Computed values

Q: What does r2SCAN give for the O_N defect in tetragonal MnN [#139] (1-in-16 replacement)?
A: The ΔE_sub is -2.4 eV.

Q: What does r2SCAN+D3(BJ) give for a two-dimensional crystal of tetragonal NpOI [#129] (3L)?
A: The net spin moment is 1.3 μ_B/atom.

Q: What does vdW-DF2 give for a two-dimensional crystal of monoclinic AsP [#11] (layer number N = 1)?
A: The E_vac − E_VBM is 5.8 eV.

Task: estimate the r2SCAN result for a slab cut parallel to the (100) plane of NiAu2In (~8 Å thick ({110} of the parent tetragonal lattice), outermost In replaced by Al).
Answer: work function 4.8 eV

Q: What does HSE06 give for the (001) tetragonal IrRh2 surface [#141] (5.7-Å-thick slab)?
A: The DOS near E_F (about ±0.2 eV) is 0.932 states/eV per atom.

Task: estimate the r2SCAN result for the (110) surface of NiCu3 [P4/mmm] (8.8 Å film).
Answer: work function 4.7 eV

Q: What does r2SCAN give for the (010) monoclinic Ti3MoC4 surface [#12] (4.6-Å-thick slab)?
A: The mean nearest-neighbour (NN) spacing is 2.081 Å, the film thickness (nucleus to nucleus) is 3.197 Å and the shortest interatomic distance d_min is 2.046 Å.

Task: estimate the HSE06 result for Zr substituting for Ca (next to 6 Au and 2 Pd) in Ca6PdAu5 [C2/m] (1 in 18).
Answer: DOS near E_F (about ±0.4 eV) 0.498 states/eV per atom

Q: What does r2SCAN+SOC give for the (100) tetragonal LaPt2Zn2 surface [#139] (8.0-Å-thick slab) (remark: doubtful)?
A: The DOS near E_F (about ±0.2 eV) is 0.445 states/eV per atom.

Task: estimate the HSEsol result for the (10-10) surface of Y3PtPd2Sn3 [P-62m] (12.9 Å film).
Answer: work function 3.2 eV

Q: What does rMS-RPBEl give for the Ba_La defect in rhombohedral La2Pt6PdB [#166] (1-in-8 replacement)?
A: The DOS near E_F (about ±0.4 eV) is 0.517 states/eV per atom.

Task: estimate the HISS result for the Sb_Rh defect in tetragonal NbRh [#123] (1-in-16 replacement).
Answer: DOS near E_F (about ±0.4 eV) 0.569 states/eV per atom